First-principles data

[r²SCAN] La2Pt3Hg3 [No. 38], -1.6% equibiaxial strain in (001): d_max from Pt to its first coordination shell = 3.187 Å, lattice strain perpendicular to the (001) planes = 2.576 %
[r²SCAN] GaN [No. 160], with the lattice vectors of AlN: orientationally averaged effective hole mass (harmonic average) = 0.478 m_e; vs experiment: unstrained GaN (phase not stated): hole mass 0.6 m_e (4 K)